DFT results

ScZrRuCo (space group #99)
functional: HSE
density of states within about 0.2 eV of the Fermi energy: 0.304 states/eV per atom
average vF: 4.308 10⁵ m/s
polycrystalline shear modulus in the Voigt-Reuss-Hill approximation: 81.90 GPa
E_VRH: 209.3 GPa
C11: 279.8 GPa
C12: 132.8 GPa